Computed values

| Crystal | Space group | System | Theory | Formation energy E<sub>f</sub> of the most favorable swap defect between two different elements [eV] |
|---|---|---|---|---|
| LaSbS<sub>3</sub> | P2<sub>1</sub>2<sub>1</sub>2<sub>1</sub> | elements: metals | r2SCAN | 0.55 |
| Ca<sub>3</sub>Ti<sub>2</sub>O<sub>7</sub> | Cmc2<sub>1</sub> | - | HSE06 | 2.34 |
| InGaTe<sub>3</sub> | Cc | - | r2SCAN+rVV10 | 0.01 |
| Fe<sub>3</sub>GaSi<sub>2</sub> | P6/mmm | - | r2SCAN | 0.65 |
| Nb<sub>3</sub>VTe<sub>8</sub> | P-6m2 | - | r2SCAN+rVV10 | -0.07 |
| ScAsTe | P4/nmm | elements: metals | r2SCAN | 1.09 |
| Ni5HfO4(BO3)2 | Pnma | - | r2SCAN+U | 0.69 |
| Ag<sub>3</sub>InGa<sub>2</sub>Se<sub>6</sub> | I-4 | - | r2SCAN+rVV10 | 0.01 |
| SiTe | R3m | elements: metals | r2SCAN+rVV10 | 0.22 |
| YMgGe | P-62m | - | r2SCAN | 1.39 |
| FeCo3B4 | Pm | - | r2SCAN | 0.04 |
| cubic antiperovskite Sr<sub>3</sub>BiN | - | elements: metals | r2SCANh | 7.48 |